## InTaS2 (space group P63/mmc)
r²SCAN+rVV10 results
average In Bader charge: 0.47 e
average Ta Bader charge: 1.70 e
average S Bader charge: -1.08 e

## Sr₄Au₉Ga₁₃ (space group P-6m2, no. 187)
r2SCAN results
average Sr Bader charge: 1.43 e
average Au Bader charge: -1.15 e
average Ga Bader charge: 0.35 e

## Mn₂ScO₅ (space group Pbam, no. 55)
r²SCAN+U results
average Mn Bader charge: 1.92 e
average Sc Bader charge: 2.15 e
average O Bader charge: -1.20 e

## Ti₆CrSn₂ (space group P-62m, no. 189)
r2SCAN results
average Ti Bader charge: 0.88 e
average Cr Bader charge: -2.03 e
average Sn Bader charge: -1.64 e

## SrAu₃Ga₄ (space group P4/mmm, no. 123)
r2SCAN results
average Sr Bader charge: 1.46 e
average Au Bader charge: -1.11 e
average Ga Bader charge: 0.47 e

## Ag2CoV2Se6 (space group C2/m)
r2SCAN results
average Ag Bader charge: 0.30 e
average Co Bader charge: 0.60 e
average V Bader charge: 1.40 e
average Se Bader charge: -0.67 e

## Cd4SiS6 (space group Cc)
r2SCAN results
average Cd Bader charge: 0.97 e
average Si Bader charge: 2.72 e
average S Bader charge: -1.10 e

## Sc3Cu4Sn2Si2 (space group Immm)
r2SCAN results
average Sc Bader charge: 1.53 e
average Cu Bader charge: -0.32 e
average Sn Bader charge: -1.07 e
average Si Bader charge: -0.57 e

## La₂Co₃ZnGe₄ (space group P-4m2, no. 115)
r2SCAN results
average La Bader charge: 1.51 e
average Co Bader charge: -0.31 e
average Zn Bader charge: 0.03 e
average Ge Bader charge: -0.53 e

## Rb2Au3 (space group Immm)
r2SCAN results
average Rb Bader charge: 0.75 e
average Au Bader charge: -0.50 e

## LaFe₃Al₂ (space group P6/mmm, no. 191)
r2SCAN results
average La Bader charge: 1.21 e
average Fe Bader charge: -0.75 e
average Al Bader charge: 0.53 e

## CaAsS₃ (space group P2₁/c, no. 14)
r2SCAN results
average Ca Bader charge: 1.58 e
average As Bader charge: 0.93 e
average S Bader charge: -0.83 e

## Ti₃Rh₂Zn₃ (space group P-62m, no. 189)
r2SCAN results
average Ti Bader charge: 1.39 e
average Rh Bader charge: -1.57 e
average Zn Bader charge: -0.34 e

## Cs₃Cd₂Br₂Cl₅ (space group I4/mmm, no. 139)
r²SCAN+rVV10 results
average Cs Bader charge: 0.86 e
average Cd Bader charge: 1.20 e
average Br Bader charge: -0.71 e
average Cl Bader charge: -0.71 e

## CaGeS₂ (space group P2₁/m, no. 11)
r²SCAN+rVV10 results
average Ca Bader charge: 1.50 e
average Ge Bader charge: 0.88 e
average S Bader charge: -1.19 e

## monoclinic FeGe
r2SCAN results
average Fe Bader charge: 0.19 e
average Ge Bader charge: -0.19 e

## C7H7ClCuNO (space group P21/c)
r²SCAN+rVV10 results
average N Bader charge: -1.32 e
average H Bader charge: 0.09 e
average Cu Bader charge: 0.65 e
average C Bader charge: 0.27 e
average O Bader charge: -1.20 e
average Cl Bader charge: -0.66 e

## NaBaBSe₃ (space group C2/m, no. 12)
r²SCAN+rVV10 results
average Na Bader charge: 0.85 e
average Ba Bader charge: 1.50 e
average B Bader charge: 1.05 e
average Se Bader charge: -1.14 e

## HgSn₂I₄ (space group R-3m, no. 166)
r²SCAN+rVV10 results
average Hg Bader charge: -0.01 e
average Sn Bader charge: 0.95 e
average I Bader charge: -0.47 e

## K₂BaNpSe₄ (space group P2/m, no. 10)
r²SCAN+rVV10 results
average K Bader charge: 0.80 e
average Ba Bader charge: 1.41 e
average Np Bader charge: 1.94 e
average Se Bader charge: -1.24 e

## In2S3 (space group R-3c)
r2SCAN results
average In Bader charge: 1.46 e
average S Bader charge: -0.97 e

## CsLiInBr3 (space group P21/m)
r²SCAN+rVV10 results
average Cs Bader charge: 0.84 e
average Li Bader charge: 0.90 e
average In Bader charge: 0.70 e
average Br Bader charge: -0.81 e

## Ra4LuIr3O12 (space group R-3m)
r2SCAN results
average Ra Bader charge: 1.65 e
average Lu Bader charge: 2.17 e
average Ir Bader charge: 1.73 e
average O Bader charge: -1.16 e

## K2RaPb4 (space group C2/c)
r2SCAN results
average K Bader charge: 0.72 e
average Ra Bader charge: 1.29 e
average Pb Bader charge: -0.69 e

## C₁₃H₁₄N₄O₄ (space group P-1, no. 2)
r²SCAN+rVV10 results
average C Bader charge: 0.36 e
average H Bader charge: 0.17 e
average O Bader charge: -0.87 e
average N Bader charge: -0.91 e

## Mg2NbB6 (space group P6/mmm)
r2SCAN results
average Mg Bader charge: 1.69 e
average Nb Bader charge: 1.41 e
average B Bader charge: -0.80 e

## Cs₂LuP₂S₇ (space group C2, no. 5)
r²SCAN+rVV10 results
average Cs Bader charge: 0.83 e
average Lu Bader charge: 2.02 e
average P Bader charge: 1.50 e
average S Bader charge: -0.95 e

## LaNiTeO₆ (space group C2, no. 5)
r²SCAN+U results
average La Bader charge: 2.32 e
average Ni Bader charge: 1.49 e
average Te Bader charge: 3.43 e
average O Bader charge: -1.21 e

## K₂AgMgBr₅ (space group Cmc2₁, no. 36)
r²SCAN+rVV10 results
average K Bader charge: 0.85 e
average Ag Bader charge: 0.47 e
average Mg Bader charge: 1.70 e
average Br Bader charge: -0.77 e

## Rb₂SrPuBr₈ (space group P-1, no. 2)
r²SCAN+U results
average Rb Bader charge: 0.86 e
average Sr Bader charge: 1.62 e
average Pu Bader charge: 2.11 e
average Br Bader charge: -0.68 e

## Pd₂IrTe₄ (space group C2/m, no. 12)
r2SCAN results
average Pd Bader charge: -0.11 e
average Ir Bader charge: -0.37 e
average Te Bader charge: 0.15 e

## Cu₂BeSnS₄ (space group I-42m, no. 121)
r2SCAN results
average Cu Bader charge: 0.53 e
average Be Bader charge: 1.67 e
average Sn Bader charge: 1.55 e
average S Bader charge: -1.07 e